single Al atom on Se-deficient freestanding monolayer 1T-HfSe₂, with a closest pair of Se atoms removed from the top and bottom surfaces was studied in RPBE on r²SCAN+rVV10 geometries (remark: not checked against measurements; the empty opening is metastable), where its out-of-plane migration barrier through the layer from the landing site equals 0.75 eV.
the reaction Pt(CH3)2* + H* → Pt(CH3)* + CH4* on Si-terminated PtSi(011) (axes b < a < c) was studied in optB88-vdW//rev-vdW-DF2 (remark: the same calculation in rev-vdW-DF2 missed its lab check; a pose with a barely broken bond is lower; a much lower path may exist), where its activation energy relative to the separately adsorbed reactants equals 1.31 eV.
Within r²SCAN, a Zn atom (bonded to 4 O; to 5 O without the defect; 2.36 Å from the defect) at an O vacancy (charge +2; the missing O was bonded to 2 In and 2 Zn; nearest metals In at 2.4 Å, Zn at 2.4 Å, In at 2.4 Å, Zn at 2.5 Å and Zn at 3.2 Å) in a-InGaZnO₄ (cooling rate 270 K/ps) (remark: such values missed their lab check; a learned potential made the glass) is found to have a ⁶⁷Zn quadrupole coupling constant (C_Q) of 20.2 MHz and a quadrupole asymmetry parameter η of 0.39.
Within RPBE//r²SCAN+rVV10, the reaction OH(surface) + HF(g) → F(surface) + H2O(g) on hydroxylated m-ZrO₂(1̄11) (4.5 bridging OH nm⁻²) after exchange of 1.5 OH nm⁻² for F (surface area of 1.33 nm² per cell) (remark: not checked against measurements) is found to have an integral reaction energy at this coverage, averaged from zero coverage of -0.62 eV and an average reaction energy from 0.8 per nm² to this coverage of -0.47 eV.
B2H6 adsorbed on Mo(110), with half a layer of O in threefold hollows (2×1) (coverage 0.89 per nm², intact) was studied in vdW-DF2 (remark: not checked against measurements; at best metastable, as a reacted form is lower in r2SCAN+rVV10), where its adsorption energy (negative if bound) equals -0.31 eV.
The reaction SiMe3(NMe2) → SiMe3* + NMe2* (opening one of the surface's Si-O bonds; SiMe3(NMe2) = (dimethylamino)trimethylsilane) on dried a-SiO₂ with strained, exposed Si sites and 1.4 free OH/nm² (A = 1.45 nm² per cell) was studied in HSE06-D3(BJ)//r²SCAN+rVV10 (remark: not checked against measurements; one patch of a glass that a learned potential made; the slab has a lower form), where its energy of the adsorbed products relative to the separated reactants equals -3.78 eV.
Within LAK ΔSCF on r²SCAN geometries, a Zn atom (with a share of the trapped electrons; neighbours O at 1.83 and 2.14 Å; nearest metal Ga at 2.35 Å; 1.29 Å from the defect) at an O vacancy (charge 0; the missing O was bonded to 1 Ga and 2 Zn; nearest metals Zn at 1.3 Å, Ga at 1.8 Å, Zn at 2.8 Å, Ga at 3.0 Å and Zn at 3.1 Å) in Ga-Zn-O in the amorphous phase (Ga:Zn at. ratio 2:1) (remark: not checked against measurements; a learned potential made the glass; includes a lasting rearrangement of the glass) is found to have a Zn 2p XPS binding energy shift vs. the mean over Zn atoms in the defect-free film of -0.04 eV.
The reaction Hf(NEtMe)4 → Hf(NEtMe)3* + NEtMe* (dissociative adsorption) on clean α-Al₂O₃(0001) surface (A = 1.37 nm² per surface cell) was studied in r²SCAN+rVV10 (remark: this method missed its lab check on barriers; the saddle may be that of another motion), where its activation energy with respect to the adsorbed reactant equals 0.55 eV, its transition-state energy relative to the separated reactants equals -5.66 eV and its barrier for the reverse reaction equals 0.08 eV.
the gas-phase dissociative ionization e⁻ + InH2(NMe2) → InH(NMe2) + H⁺ + 2 e⁻ was studied in PBE0-D3(BJ)//ωB97X-D3(BJ) (remark: not checked against measurements), where its thermodynamic threshold (T = 0 K) equals 16.57 eV.
missing O atom near the interface of amorphous SiO₂ with amorphous InGaZnO₄ (5.9 Å into the amorphous SiO2 from interface 2, total charge 0, reaction: Si-Si + a free H atom → Si• + H-Si, or a bridge of H) was studied in RPBE (remark: one path at one site in one model; the start is hardly a minimum; not checked against measurements), where its ETS − EIS equals 0.06 eV.
An F atom (bonded to Mo, and to Hf of the surface; one of 3 alike) of intact adsorbed MoF6 on clean (1̄11) face of HfO₂ in the monoclinic phase (surface concentration Γ = 0.76 nm⁻²) was studied in r²SCAN+rVV10 (remark: at best metastable, as a reacted form is lower), where its length of the F–Mo bond equals 2.01 Å, its interatomic distance of the F-Hf bond (adsorbate to substrate) equals 2.18 Å and its height along the surface normal, measured from the adsorbate-free slab's topmost heavy atom equals 1.1 Å.
perovskite BaSnO3 ((110) film at +2% biaxial strain, space group Ibam, pseudocubic axes a ≤ b, single domain at 0 K and fixed strain) was studied in PBEsol (remark: not checked against measurements; its symmetry isn't settled; the gap is narrow, which makes responses unsure), where its isotropic average of the static dielectric tensor equals 23.2, its zero-frequency dielectric constant for E ⊥ film plane equals 20.5, its zero-frequency relative permittivity along a equals 22.5, its static dielectric tensor component εbb equals 22.5 and its static permittivity εc equals 24.6.